Computed values

Li2InSbSe4 in I-4m2, No. 119 by LDA (remark: doubtful: it includes the strain energy of another functional's geometry) -> energy relative to the composition-weighted average of LiInSe2 and LiSbSe2 in their I41/amd forms -0.024 meV atom⁻¹